We ran HSE06 on CaSiP2 (space group I-42d, No. 122) and found that its theoretical bandgap energy is 2.1 eV.

When Zn2HfGeO6 (space group C2/m, No. 12) is calculated with HSE06, the theoretical bandgap energy is 3.9 eV.

We ran HSE06 on pyrochlore Ca2Ru2O7 and found that its theoretical bandgap energy is 0.8 eV.

When GdIrO3 (space group Imm2) is calculated with r2SCAN, the theoretical bandgap energy is 0.0 eV.